Calculated properties

At the DD-PBE0 on HSE06 geometries level, Ag on Sn's site in rutile SnO2 [P42/mnm] (charge 0, spin 1/2, about C2h symmetry, nucleus: Sn with 6 O at 2.02 to 2.07 Å, 3.21 Å from the atom with the most spin, mean of 2 alike) (remark: the isotropic part lacks core polarization) shows an isotropic component of the tin-119 hyperfine tensor of 166 MHz and an anisotropic ¹¹⁹Sn hyperfine coupling constant b (A∥ = a + 2b) of -3.44 MHz.